{"formula": "AlN", "case": "Ca_{Al}–Y_{Al} center, charge +1, spin 1, about Cs symmetry, nucleus: Ca with 5 N at 2.19 to 2.69 Å, part of the defect, 2.21 Å from the atom with the most spin", "xc": "HSE06 hybrid DFT", "remark": "the isotropic part lacks core polarization", "smallest-magnitude principal value of the ⁴³Ca hyperfine tensor [MHz]": -16.0, "intermediate-magnitude principal value of the ⁴³Ca hyperfine tensor [MHz]": -22.2, "Ca-43 hyperfine principal value with the largest modulus [MHz]": -31.1}